{"compound": "C8H14S4", "space_group": "P-1, triclinic", "method": "r2SCAN+rVV10", "mean atoms-in-molecules (AIM) charge on C [e]": -0.07, "mean atoms-in-molecules (AIM) charge on H [e]": 0.05, "mean atoms-in-molecules (AIM) charge on S [e]": -0.02}
{"compound": "RbLi6NbO6", "space_group": "R-3m, rhombohedral", "method": "DFT (r2SCAN)", "mean atoms-in-molecules (AIM) charge on Rb [e]": 0.78, "mean atoms-in-molecules (AIM) charge on Li [e]": 0.88, "mean atoms-in-molecules (AIM) charge on Nb [e]": 2.85, "mean atoms-in-molecules (AIM) charge on O [e]": -1.49}
{"compound": "Ca2Mg12Au7", "space_group": "P-6, hexagonal", "method": "DFT (r2SCAN)", "mean atoms-in-molecules (AIM) charge on Ca [e]": 1.44, "mean atoms-in-molecules (AIM) charge on Mg [e]": 1.49, "mean atoms-in-molecules (AIM) charge on Au [e]": -2.96}
{"compound": "Ag3PuCl2F6", "space_group": "C2/m, monoclinic", "method": "r2SCAN+U", "mean atoms-in-molecules (AIM) charge on Ag [e]": 0.72, "mean atoms-in-molecules (AIM) charge on Pu [e]": 2.91, "mean atoms-in-molecules (AIM) charge on Cl [e]": -0.54, "mean atoms-in-molecules (AIM) charge on F [e]": -0.66}
{"compound": "TlY2PuO8", "space_group": "Cmmm, orthorhombic", "method": "DFT (r2SCAN)", "mean atoms-in-molecules (AIM) charge on Tl [e]": 1.64, "mean atoms-in-molecules (AIM) charge on Y [e]": 2.29, "mean atoms-in-molecules (AIM) charge on Pu [e]": 2.79, "mean atoms-in-molecules (AIM) charge on O [e]": -1.13}
{"compound": "TiCoZn", "space_group": "Cmcm, orthorhombic", "method": "DFT (r2SCAN)", "mean atoms-in-molecules (AIM) charge on Ti [e]": 1.34, "mean atoms-in-molecules (AIM) charge on Co [e]": -1.11, "mean atoms-in-molecules (AIM) charge on Zn [e]": -0.24}
{"compound": "SrHfV2O8", "space_group": "C2/m", "method": "DFT (r2SCAN)", "mean atoms-in-molecules (AIM) charge on Sr [e]": 1.71, "mean atoms-in-molecules (AIM) charge on Hf [e]": 2.78, "mean atoms-in-molecules (AIM) charge on V [e]": 2.28, "mean atoms-in-molecules (AIM) charge on O [e]": -1.13}
{"compound": "Pt2AgZn2", "space_group": "P4/mbm, tetragonal", "method": "DFT (r2SCAN)", "mean atoms-in-molecules (AIM) charge on Pt [e]": -0.71, "mean atoms-in-molecules (AIM) charge on Ag [e]": 0.18, "mean atoms-in-molecules (AIM) charge on Zn [e]": 0.62}
{"compound": "MgNi2Zn", "space_group": "Fm-3m, cubic", "method": "DFT (r2SCAN)", "mean atoms-in-molecules (AIM) charge on Mg [e]": 1.58, "mean atoms-in-molecules (AIM) charge on Ni [e]": -0.75, "mean atoms-in-molecules (AIM) charge on Zn [e]": -0.08}
{"compound": "PrCdGa", "space_group": "P-62m, hexagonal", "method": "DFT (r2SCAN)", "mean atoms-in-molecules (AIM) charge on Pr [e]": 1.35, "mean atoms-in-molecules (AIM) charge on Cd [e]": -0.34, "mean atoms-in-molecules (AIM) charge on Ga [e]": -1.01}
{"compound": "WPd2Au", "space_group": "R-3m", "method": "DFT (r2SCAN)", "mean atoms-in-molecules (AIM) charge on W [e]": 0.60, "mean atoms-in-molecules (AIM) charge on Pd [e]": -0.24, "mean atoms-in-molecules (AIM) charge on Au [e]": -0.13}
{"compound": "CaPd6Ge4", "space_group": "P-6m2, hexagonal", "method": "DFT (r2SCAN)", "mean atoms-in-molecules (AIM) charge on Ca [e]": 1.41, "mean atoms-in-molecules (AIM) charge on Pd [e]": -0.38, "mean atoms-in-molecules (AIM) charge on Ge [e]": 0.22}
{"compound": "Mn3NiPt4", "space_group": "I4/mmm, tetragonal", "method": "DFT (r2SCAN)", "mean atoms-in-molecules (AIM) charge on Mn [e]": 0.97, "mean atoms-in-molecules (AIM) charge on Ni [e]": 0.33, "mean atoms-in-molecules (AIM) charge on Pt [e]": -0.81}
{"compound": "La3BiN", "space_group": "P-1, triclinic", "method": "r2SCAN+rVV10", "mean atoms-in-molecules (AIM) charge on La [e]": 1.13, "mean atoms-in-molecules (AIM) charge on Bi [e]": -1.64, "mean atoms-in-molecules (AIM) charge on N [e]": -1.76}
{"compound": "Ni3Pt", "space_group": "Cmmm", "method": "DFT (r2SCAN)", "mean atoms-in-molecules (AIM) charge on Ni [e]": 0.21, "mean atoms-in-molecules (AIM) charge on Pt [e]": -0.62}
{"compound": "La4Ge5Si2", "space_group": "P2/m, monoclinic", "method": "DFT (r2SCAN)", "mean atoms-in-molecules (AIM) charge on La [e]": 1.41, "mean atoms-in-molecules (AIM) charge on Ge [e]": -0.83, "mean atoms-in-molecules (AIM) charge on Si [e]": -0.74}
{"compound": "Y4GaAl12", "space_group": "Im-3m, cubic", "method": "DFT (r2SCAN)", "mean atoms-in-molecules (AIM) charge on Y [e]": 1.41, "mean atoms-in-molecules (AIM) charge on Ga [e]": -1.19, "mean atoms-in-molecules (AIM) charge on Al [e]": -0.37}
{"compound": "CaMgSi2O6", "space_group": "C2/c, monoclinic", "method": "DFT (r2SCAN)", "mean atoms-in-molecules (AIM) charge on Ca [e]": 1.61, "mean atoms-in-molecules (AIM) charge on Mg [e]": 1.77, "mean atoms-in-molecules (AIM) charge on Si [e]": 3.33, "mean atoms-in-molecules (AIM) charge on O [e]": -1.67}
{"compound": "LaAuZn2Al", "space_group": "Imm2", "method": "DFT (r2SCAN)", "mean atoms-in-molecules (AIM) charge on La [e]": 1.59, "mean atoms-in-molecules (AIM) charge on Au [e]": -1.86, "mean atoms-in-molecules (AIM) charge on Zn [e]": -0.41, "mean atoms-in-molecules (AIM) charge on Al [e]": 1.10}
{"compound": "Rb2TcBrCl5", "space_group": "I4mm, tetragonal", "method": "r2SCAN+rVV10", "mean atoms-in-molecules (AIM) charge on Rb [e]": 0.88, "mean atoms-in-molecules (AIM) charge on Tc [e]": 1.67, "mean atoms-in-molecules (AIM) charge on Br [e]": -0.50, "mean atoms-in-molecules (AIM) charge on Cl [e]": -0.58}
{"compound": "Cs2KAuF6", "space_group": "Fm-3m, cubic", "method": "DFT (r2SCAN)", "mean atoms-in-molecules (AIM) charge on Cs [e]": 0.93, "mean atoms-in-molecules (AIM) charge on K [e]": 0.89, "mean atoms-in-molecules (AIM) charge on Au [e]": 1.56, "mean atoms-in-molecules (AIM) charge on F [e]": -0.72}
{"compound": "Ca4Al3Ge", "space_group": "Pmm2, orthorhombic", "method": "DFT (r2SCAN)", "mean atoms-in-molecules (AIM) charge on Ca [e]": 1.34, "mean atoms-in-molecules (AIM) charge on Al [e]": -1.03, "mean atoms-in-molecules (AIM) charge on Ge [e]": -2.28}
{"compound": "Mg2RhSn", "space_group": "P63/mmc", "method": "DFT (r2SCAN)", "mean atoms-in-molecules (AIM) charge on Mg [e]": 1.52, "mean atoms-in-molecules (AIM) charge on Rh [e]": -2.60, "mean atoms-in-molecules (AIM) charge on Sn [e]": -0.44}
{"compound": "Sc3MnGa5", "space_group": "Amm2, orthorhombic", "method": "DFT (r2SCAN)", "mean atoms-in-molecules (AIM) charge on Sc [e]": 1.48, "mean atoms-in-molecules (AIM) charge on Mn [e]": 0.06, "mean atoms-in-molecules (AIM) charge on Ga [e]": -0.90}